DFT results

HfPt9Zn2 [P4/mmm]
functional: r²SCAN
DOS at the Fermi level (SOC included): 0.74 per eV per atom
cohesive energy with SOC: 5.23 eV/atom

Mn2AgTe4 [No. 227]
functional: r²SCAN+rVV10
DOS at the Fermi level (SOC included): 0.42 per eV per atom

Pd2AuAl3 [P4/mmm]
functional: r²SCAN
DOS at the Fermi level (SOC included): 0.25 per eV per atom

Pt9FeSc2 [No. 123]
functional: r²SCAN
DOS at the Fermi level (SOC included): 0.64 per eV per atom
cohesive energy with SOC: 5.73 eV/atom

SnGa2Au2 [No. 194]
functional: r²SCAN
DOS at the Fermi level (SOC included): 0.31 per eV per atom

CeSr2Tl3Se6 [No. 12]
functional: r²SCAN+rVV10
DOS at the Fermi level (SOC included): 0.58 per eV per atom

Sn2NbHf6 [No. 189]
functional: r²SCAN
DOS at the Fermi level (SOC included): 0.52 per eV per atom

Zn4Pt3PdLa2 [No. 115]
functional: r²SCAN
DOS at the Fermi level (SOC included): 0.44 per eV per atom

Cs7Au5H2 [Immm]
functional: r²SCAN
DOS at the Fermi level (SOC included): 0.52 per eV per atom

HfTi2In [P4/mmm]
functional: r²SCAN
DOS at the Fermi level (SOC included): 0.81 per eV per atom

Ta3C2 [P-3m1]
functional: r²SCAN
DOS at the Fermi level (SOC included): 0.49 per eV per atom
cohesive energy with SOC: 8.17 eV/atom

Mo4HfSc [No. 216]
functional: r²SCAN
DOS at the Fermi level (SOC included): 0.72 per eV per atom

KNiSnS3 [P21/m]
functional: r²SCAN
DOS at the Fermi level (SOC included): 0.14 per eV per atom

BiAu2Pd3 [No. 65]
functional: r²SCAN
DOS at the Fermi level (SOC included): 0.47 per eV per atom

Rb2MgGaSb2 [Ibam]
functional: r²SCAN+rVV10
DOS at the Fermi level (SOC included): 0.12 per eV per atom

AlAu2Pd5 [No. 139]
functional: r²SCAN
DOS at the Fermi level (SOC included): 0.71 per eV per atom

Al4Zn3AuLa2 [No. 115]
functional: r²SCAN
DOS at the Fermi level (SOC included): 0.33 per eV per atom

PuCe4N5 [No. 139]
functional: r²SCAN
DOS at the Fermi level (SOC included): 0.95 per eV per atom

Chevrel-phase Mo6TlS8
functional: r²SCAN
DOS at the Fermi level (SOC included): 0.67 per eV per atom

SnIr2U2 [No. 127]
functional: r²SCAN
DOS at the Fermi level (SOC included): 1.45 per eV per atom

UCe2La3N6 [No. 12]
functional: r²SCAN
DOS at the Fermi level (SOC included): 0.40 per eV per atom

AgAu5 [Cm]
functional: r²SCAN
DOS at the Fermi level (SOC included): 0.30 per eV per atom

AmCuCs2Br6 [No. 225]
functional: r²SCAN+rVV10
DOS at the Fermi level (SOC included): 0.40 per eV per atom

PtMgLiGe [No. 216]
functional: r²SCAN
DOS at the Fermi level (SOC included): 0.28 per eV per atom

InZr2Hf3 [No. 65]
functional: r²SCAN
DOS at the Fermi level (SOC included): 1.07 per eV per atom

BiAlGa [No. 2]
functional: r²SCAN
DOS at the Fermi level (SOC included): 0.43 per eV per atom

Sn12Pt4Y [No. 204]
functional: r²SCAN
DOS at the Fermi level (SOC included): 0.47 per eV per atom

SnCo10B3 [No. 225]
functional: r²SCAN
DOS at the Fermi level (SOC included): 0.96 per eV per atom

BiP2O7 [No. 14]
functional: r²SCAN
DOS at the Fermi level (SOC included): 0.19 per eV per atom

Ba2Pt4AgBi3 [P-4m2]
functional: r²SCAN+rVV10
DOS at the Fermi level (SOC included): 0.46 per eV per atom

AgIr2Ca6 [No. 71]
functional: r²SCAN
DOS at the Fermi level (SOC included): 0.53 per eV per atom

Cs6Au4H [P4/mnc]
functional: r²SCAN
DOS at the Fermi level (SOC included): 0.53 per eV per atom